hafnium oxide (Pca2$_1$, No. 29), pair made of a substitutional lanthanum impurity at the hafnium site and a substitutional tantalum impurity at the hafnium site ($\mathrm{La_{Hf}}$–$\mathrm{Ta_{Hf}}$), charge -3, spin 1/2, about C1 symmetry, nucleus: O with 1 Ta at 2.05 Å, 2 Hf at 2.07 Å and 1 La at 2.57 Å, 2.05 Å from the atom with the most spin by DFT-HSE06 (remark: the electron may be partly the host's own) -> isotropic ¹⁷O hyperfine coupling a 0.94 MHz, axial ¹⁷O hyperfine coupling b (A∥ = a + 2b) -4.58 MHz, net spin on the atom (in its Voronoi cell) 0.048 electrons, net p spin on the atom (in its PAW sphere) 0.009 electrons
theta-alumina, pair made of a substitutional hafnium impurity at the aluminum site and an aluminum vacancy defect ($\mathrm{Hf_{Al}}$–$\mathrm{Vac_{Al}}$), charge 0, spin 1, on the Al site with 4 O at a mean 1.77 Å and the Al site with 4 O at a mean 1.77 Å, about Cs symmetry, nucleus: O with 3 Al at 1.77 to 1.89 Å, 2.49 Å from the atom with the most spin, mean of 2 alike by DD-PBE0 on HSE06 geometries (remark: the ground state is unsure) -> isotropic ¹⁷O hyperfine coupling a -12.9 MHz, axial ¹⁷O hyperfine coupling b (A∥ = a + 2b) -7.29 MHz, quadrupole coupling eQVzz/h of ¹⁷O 2.23 MHz, net spin on the atom (in its Voronoi cell) 0.079 electrons